DFT results

Formula & Symmetry & Case & Functional & Remark & Result & experimental value \\
\hline
B1 cadmium monoxide & - & at the lattice parameters of CaO & LDA & - & density of states within about 0.2 eV of the Fermi level 0.256 states/eV per atom; mean Fermi velocity 2.376 10⁵ m/s & - \\
tetragonal Hf$_2$NbC$_2$N & #107 & at the lattice parameters of Hf$_2$ZrC$_2$N & HISS+SOC & - & density of states within about 0.2 eV of the Fermi level 0.234 states/eV per atom & - \\
Y3Hg2Ga & P4/mmm & on the lattice of Y3Au2Ga & mBEEF & - & density of states within about 0.2 eV of the Fermi level 0.632 states/eV per atom & - \\
rhombohedral VMo$_2$N$_3$ & #155 & - & HSE06 & - & density of states within about 0.2 eV of the Fermi level 0.394 states/eV per atom; shear modulus (Hill average) 232.9 GPa; Young's modulus (Hill average) 583.6 GPa; elastic constant C11 701.3 GPa; elastic constant C12 195.2 GPa; elastic constant C13 225.3 GPa & - \\
tetragonal Y$_2$ZnAl & #123 & - & LDA & - & density of states within about 0.2 eV of the Fermi level 0.609 states/eV per atom; mean Fermi velocity 3.247 10⁵ m/s & - \\
rhombohedral Pb$_2$CGe & #160 & - & HSE06 & - & density of states within about 0.2 eV of the Fermi level 0.194 states/eV per atom & - \\
tetragonal PdZn$_3$ & #139 & - & HSE06 & - & density of states within about 0.2 eV of the Fermi level 0.190 states/eV per atom; mean Fermi velocity 11.44 10⁵ m/s & - \\
tetragonal ZrHf$_3$N$_4$ & #139 & - & PBEsol & - & density of states within about 0.2 eV of the Fermi level 0.300 states/eV per atom; shear modulus (Hill average) 163.5 GPa; Young's modulus (Hill average) 410.9 GPa; elastic constant C11 611.4 GPa; elastic constant C12 116.5 GPa; elastic constant C13 115.1 GPa & - \\
Mg2Hf4CN & P-3m1 & - & HSE12s & - & density of states within about 0.2 eV of the Fermi level 0.399 states/eV per atom & - \\
trigonal WNbS$_3$Te & #156 & - & r2SCAN+D3(BJ) & - & density of states within about 0.2 eV of the Fermi level 0.494 states/eV per atom & - \\
orthorhombic MoPt$_2$ & #71 & - & r2SCAN+SOC & - & density of states within about 0.2 eV of the Fermi level 0.606 states/eV per atom; mean Fermi velocity 5.076 10⁵ m/s & - \\
tetragonal Ni$_2$Co$_3$ & #139 & - & HSE12 & - & density of states within about 0.2 eV of the Fermi level 0.234 states/eV per atom; spin polarisation near the Fermi level -21.67 %; largest spin moment on one atom 2.261 μB & - \\
hexagonal Ta$_3$Ti$_2$CN$_4$ & #187 & at the lattice parameters of Ta$_3$V$_2$CN$_4$ & SCAN & - & density of states within about 0.2 eV of the Fermi level 0.307 states/eV per atom; spin polarisation near the Fermi level 45.53 %; largest spin moment on one atom 0.496 μB & - \\
TiCu3 & Fm-3m & - & HSE12s & - & density of states within about 0.2 eV of the Fermi level 0.771 states/eV per atom; mean Fermi velocity 3.693 10⁵ m/s; shear modulus (Hill average) 30.78 GPa; Young's modulus (Hill average) 85.73 GPa; elastic constant C11 208.7 GPa; elastic constant C12 61.16 GPa & - \\
orthorhombic Zr$_2$Pb$_2$CGe$_3$ & #25 & - & optB86b-vdW & doubtful: it relaxed to a cell whose proportions differ from the given one's by over 8% & density of states within about 0.2 eV of the Fermi level 0.599 states/eV per atom & - \\
tetragonal BePbSb$_2$ & #122 & +2% (100) biaxial strain & HSEsol & - & density of states within about 0.2 eV of the Fermi level 0.041 states/eV per atom; energy relative to the unstrained cell 5.654 meV/atom; mean in-plane stress, positive in tension 1.560 GPa & - \\
tetragonal PtAg$_2$Zn$_3$ & #123 & - & HSE06 & - & density of states within about 0.2 eV of the Fermi level 0.182 states/eV per atom & - \\
hexagonal close-packed titanium & - & +1.2% (10$\bar{1}$0) biaxial strain & AM05 & - & density of states within about 0.2 eV of the Fermi level 1.165 states/eV per atom; mean Fermi velocity 2.635 10⁵ m/s; energy relative to the unstrained cell 2.607 meV/atom; mean in-plane stress, positive in tension 2.334 GPa & - \\
TiNiIn & P63/mmc & - & PBEsol & - & density of states within about 0.2 eV of the Fermi level 0.743 states/eV per atom; shear modulus (Hill average) 43.44 GPa; Young's modulus (Hill average) 117.9 GPa; elastic constant C11 222.4 GPa; elastic constant C12 139.1 GPa; elastic constant C13 84.93 GPa & - \\
tetragonal Ba$_2$Zn & #139 & - & HSE06 & - & density of states within about 0.2 eV of the Fermi level 0.905 states/eV per atom; mean Fermi velocity 4.703 10⁵ m/s & - \\
NiSi2 & Fm-3m & +2.25% shear strain between [110] and [001] & HISS & - & density of states within about 0.2 eV of the Fermi level 0.221 states/eV per atom; mean Fermi velocity 7.648 10⁵ m/s; energy relative to the unstrained cell 0.852 meV/atom; shear stress 1.635 GPa & - \\
orthorhombic Mo$_2$RhPt & #47 & - & HISS & - & density of states within about 0.2 eV of the Fermi level 0.494 states/eV per atom; mean Fermi velocity 5.856 10⁵ m/s & - \\
hexagonal tungsten monocarbide & #187 & uniaxially strained by +2.4% along [0001], zero transverse strain & optPBE-vdW & - & density of states within about 0.2 eV of the Fermi level 0.137 states/eV per atom; energy relative to the unstrained cell 16.54 meV/atom; uniaxial stress, positive in tension 20.35 GPa & - \\
antiperovskite Ce$_3$InN & - & - & r2SCAN & - & density of states within about 0.2 eV of the Fermi level 1.058 states/eV per atom; spin polarisation near the Fermi level 56.68 %; largest spin moment on one atom 0.854 μB & - \\
tetragonal Mg$_4$LaGa$_3$ & #123 & - & LDA & - & density of states within about 0.2 eV of the Fermi level 0.367 states/eV per atom & - \\
Zr4CoPd & P4/mmm & - & PBEsol & - & density of states within about 0.2 eV of the Fermi level 0.897 states/eV per atom; spin polarisation near the Fermi level -8.36 %; largest spin moment on one atom 0.540 μB & - \\
Sr2RuRhGe2 & P-4m2 & - & r2SCAN-L & - & density of states within about 0.2 eV of the Fermi level 0.567 states/eV per atom & - \\
Zr5Li & P4/mmm & - & r2SCAN & - & density of states within about 0.2 eV of the Fermi level 1.099 states/eV per atom; Drude plasma energy (mean over directions) 3.949 eV; Drude plasma energy (in the basal plane) 4.418 eV; resistivity times mean free path, ρλ (mean over directions) 11.95 10⁻¹⁶ Ω m²; resistivity times mean free path, ρλ (in the basal plane) 9.299 10⁻¹⁶ Ω m²; resistivity times mean free path, ρλ (along c) 27.74 10⁻¹⁶ Ω m² & - \\
trigonal NbMoSeTe$_3$ & #156 & +1.5% (0001) biaxial strain & HSE06 & - & density of states within about 0.2 eV of the Fermi level 0.144 states/eV per atom; spin polarisation near the Fermi level -66.77 %; largest spin moment on one atom 0.660 μB & - \\
antiperovskite Mn$_3$ZnN & - & - & MS2 & - & density of states within about 0.2 eV of the Fermi level 0.454 states/eV per atom; spin polarisation near the Fermi level -39.54 %; largest spin moment on one atom 3.254 μB & ordered moment = 0.617 μB (cubic, for Mn, 4.2 K, Mn I site) \\
TaSi2C3 & P3m1 & +2% uniaxial strain along [0001] & PBEsol & - & density of states within about 0.2 eV of the Fermi level 0.431 states/eV per atom; energy relative to the unstrained cell 5.729 meV/atom; uniaxial stress, positive in tension 7.776 GPa & - \\
tetragonal Zr$_2$CuAs$_4$ & #115 & +0.75% (001) biaxial strain & PBEsol & - & density of states within about 0.2 eV of the Fermi level 0.246 states/eV per atom; energy relative to the unstrained cell 0.800 meV/atom; mean in-plane stress, positive in tension 1.119 GPa & - \\